1. rutile TiO2–ZrO2 with (001) superlattice ordering, 3 and 1 cation planes in turn, stress-free, space group Imma, the ideal rutile cell's axes a ≤ b: r²SCAN+rVV10 (remark: not checked against measurements) lattice parameter a 4.664 Å, lattice parameter b 4.664 Å, unit-cell dimension c 3.040 Å, cell volume per formula unit 33.05 Å^3, maximum lattice angle deviation from 90° 1.4 degrees
2. amorphous ternary oxide containing indium and zinc in a mole ratio of 1 to 3, O atom (bonded to 4 Zn; 3.78 Å from the defect) at interstitial H (charge -1; as a hydroxyl; nearest metals In at 2.3 Å, Zn at 2.4 Å, Zn at 2.6 Å, In at 2.7 Å and Zn at 2.7 Å): LAK on r²SCAN geometries (remark: such values missed their lab check; a learned potential made the glass; it may ionize in a larger cell; metals trap two of the electrons, and in HSE06 such forms are almost never as stable as charge +1) ¹⁷O QCC (C_Q) 5.23 MHz
3. amorphous ternary oxide containing indium and gallium in a mole ratio of 3 to 1, O atom (bonded to 2 In and 1 Ga; 3.04 Å from the defect) at an O vacancy holding one H (charge +1; as H on metal; the missing O was bonded to 1 In and 2 Ga; nearest metals Ga at 1.8 Å, Ga at 2.2 Å, In at 2.3 Å, In at 3.2 Å and Ga at 3.2 Å): DFT-r2SCAN (remark: not checked against measurements; a learned potential made the glass; without the cell's charged background, about 0.2 eV higher per unit of positive charge; with the core hole its sign may differ) initial-state O 1s core-level shift (CLS) from the mean O binding energy in the defect-free film 0.50 eV, initial-state ΔBE(O 1s) vs. the same atom without the defect 0.41 eV
4. β-phase Si3N4(0001) with surface group densities of 6.0 nm⁻² (NH2) and 6.0 nm⁻² (NH), reaction N-WCl4* + NH3 → N-WCl3(NH2)* + HCl (co-reactant's ligand exchange; following N-H* + WCl5 → N-WCl4* + HCl; the grafted W is bonded to one N of the surface; one surface proton has also moved), 1.50 nm² supercell: r²SCAN+rVV10 (remark: this method missed its lab check on barriers) activation barrier relative to the adsorbed state 1.17 eV, E_TS − E(separated reactants) 0.19 eV, reverse reaction barrier measured from an intermediate 0.59 eV, ΔE‡_overall, largest rise from any state to a subsequent one, desorption step included 1.72 eV
5. the reaction acac* + HCOOH* → Hacac* + HCOO* on Ir(211), Hacac: acetylacetone (enol), acac: acetylacetonate: RPBE//rev-vdW-DF2 (remark: the saddle is mainly another motion than the bond's breaking) reaction barrier referenced to the separately adsorbed reactants 0.43 eV
6. LaF3(0001), ligand transfer F* + SiCl(CH3)3 → Cl* + SiF(CH3)3, which hands Cl to a top La atom (originally bonded to 9 F), 1.33 nm² cell: transition-state theory on HSE06-D3(BJ)//r²SCAN+rVV10 (remark: r2SCAN+rVV10 missed its lab check on barriers) log10 of the rate per empty site in s⁻¹ for gas-phase reactant at 1 Torr crossing the barrier at 150 °C -2.0, log10 of the rate per empty site in s⁻¹ for gas-phase reactant at 1 Torr crossing the barrier at 250 °C -1.8, log10 of the rate per empty site in s⁻¹ for gas-phase reactant at 1 Torr crossing the barrier at 350 °C -1.5, log10 of the unimolecular rate constant in s⁻¹ at 150 °C, adsorbed state to transition state 2.2, log10 of the unimolecular rate constant in s⁻¹ at 250 °C, adsorbed state to transition state 3.9, log10 of the unimolecular rate constant in s⁻¹ at 350 °C, adsorbed state to transition state 5.0
7. Pca2_1 Hf0.5Zr0.5O2 (011) slab in vacuum (8 cation layers), polar axis along c, alternating Hf and Zr planes, 3 H2O adsorbed per 37 Å² surface cell on each side: r²SCAN+rVV10 (remark: not checked against measurements) effective CN in cation plane 1, counted from the surface toward which the polarization points 6.5, effective CN in cation plane 2, counted from the surface toward which the polarization points 6.8, effective CN in cation plane 3, counted from the surface toward which the polarization points 6.5, effective CN in cation plane 4, counted from the surface toward which the polarization points 6.5, effective CN in cation plane 5, counted from the surface toward which the polarization points 6.4, effective CN in cation plane 6, counted from the surface toward which the polarization points 6.6
8. polar orthorhombic (Pca21) HfO2 with Ca on 3.12% of the cation sites and compensating vacancies on 1.56% of the O sites, film orientation (111), biaxial strain +2%, one Hf31CaO63 SQS, switching path: uniform, polar ↔ spacer layer swap: HSE06 on r²SCAN+rVV10 geometries (remark: not checked against measurements; may be too low, as this method's own top may lie elsewhere; another path to the same state is lower) barrier height for polarization switching 35.3 meV per formula unit
9. extra W atom at an interstitial site inside free-standing Janus monolayer WSSe in the 2H phase: rev-vdW-DF2 (remark: the same atoms are lower as another defect; not checked against measurements) binding energy of the free neutral atom to the sheet (positive if bound) 3.06 eV
10. Cu (Fm-3m), type A step (close-packed edge, {100}-type riser) between (111) terraces, one atomic layer in height, derived from (557) without reconstruction, steps separated by terraces of width 12.4 Å: RPBE on rescaled PBEsol geometries (remark: the same calculation in r2SCAN+rVV10 missed its lab check) step energy per repeat unit along the edge 236 meV, step energy per unit length 90.6 meV/Å
11. W (Im-3m), randomly placed interstitial B atoms, 12.0 per 100 lattice sites: DFT-PBEsol crystallographic density D_x 18.5 g cm⁻³, volume dilatation referred to a perfect lattice of as many sites (uncertain by no less than 0.5 percentage points) 7.1 %
12. amorphous form of Ga2O3, O atom (of a hydroxyl; neighbours Ga at 1.92 Å (which has 5 O), Ga at 1.99 Å (6 O); H at 0.972 Å; 0.97 Å from the defect) at interstitial H (charge -1; as a hydroxyl; nearest metals Ga at 2.3 Å, Ga at 2.5 Å, Ga at 2.6 Å, Ga at 2.9 Å and Ga at 3.2 Å): HSE06 ΔSCF on r²SCAN geometries (remark: a learned potential made the glass; metals trap two of the electrons, and in HSE06 such forms are almost never as stable as charge +1; includes a lasting rearrangement of the glass; without the cell's charged background, about 0.2 eV higher per unit of positive charge) ΔBE(O 1s) relative to the O mean in the defect-free film 0.98 eV
13. amorphous ternary oxide containing indium and gallium in a mole ratio of 1 to 1, O atom (bonded to 1 In and 2 Ga; 3.62 Å from the defect) at an O vacancy holding one H (charge -1; as H on metal; the missing O was bonded to 1 In and 2 Ga; nearest metals In at 1.5 Å, Ga at 1.7 Å, Ga at 2.7 Å, Ga at 3.5 Å and In at 3.7 Å): DFT-r2SCAN (remark: not checked against measurements; a learned potential made the glass; metals trap two of the electrons, and in HSE06 such forms are almost never as stable as charge +1; without the cell's charged background, about 0.2 eV higher per unit of positive charge; with the core hole its sign may differ) initial-state O 1s core-level shift (CLS) from the mean O binding energy in the defect-free film 0.31 eV, initial-state ΔBE(O 1s) vs. the same atom without the defect -0.11 eV
14. ClF3 adsorbed on the α-quartz SiO2 (0001) surface (9.7 geminal silanols nm⁻²), coverage 0.70 × 10¹⁴ cm⁻², molecular state: RPBE-D3//r²SCAN+rVV10 (remark: the same calculation in r2SCAN+rVV10 missed its lab check) ΔE_ads (negative means binding) -0.34 eV
15. Al(N(CH3)2)Cp adsorbed on Al-terminated RuAl(100): rev-vdW-DF2 net adsorbate charge (Bader partitioning of the electron density) 0.14 e, Δφ on adsorption at 1.07 nm² per adsorbate -0.42 eV, top harmonic vibrational frequency of the adsorbed species 3135 cm⁻¹
16. gas-phase reaction Hf(CH3)2Cp2 + cyclo[OSiH2OSiH2OSiH2OSiH2] → Hf(OSiH2OSiH2OSiH2OSiH2CH3)(CH3)Cp2, second reactant: a molecular model of a siloxane ring of four Si; surface modeled: silica: transition-state theory with Eckart tunneling on r²SCAN-D4//ωB97X-D3(BJ) (remark: not checked against measurements) log10 rate constant (cm3 molecule-1 s-1, 100 °C, high-P limit) -29.8, log10 rate constant (cm3 molecule-1 s-1, 200 °C, high-P limit) -27.3, log10 rate constant (cm3 molecule-1 s-1, 300 °C, high-P limit) -25.7, log10 rate constant (cm3 molecule-1 s-1, 400 °C, high-P limit) -24.5